Simulation summary

cubic perovskite strontium titanium oxide, Mo at the Sr position; r2SCAN; QTAIM charge of the Mo atom with the defect in the +1 charge state 1.87 e